A Mo atom (in C5MoO5; bonded to 5 C, and to 4 Cu of the surface) of reacted Mo(CO)6 (split into C5MoO5 (on Cu) and CO (on Cu)) on clean (100) surface of copper (adsorption density 0.99 nm⁻²) was studied in PBEsol ΔSCF on r2SCAN+rVV10 geometries (remark: its lab check passed, but had no case like this; its calibration, in a metal, may not carry over; other products may be lower; less sure for a transition metal in a compound), where its Mo 3d5/2 BE (vs. EF, one-point calibration to experiment) equals 227.93 eV.